| Compound | Space group | Method | Closest Cr–O contact distance [Å] | Closest Pu–O contact distance [Å] | Closest La–O contact distance [Å] |
|---|---|---|---|---|---|
| LaCrPuO6 | P-31c, #163 | r²SCAN | 1.97 | 2.08 | 2.45 |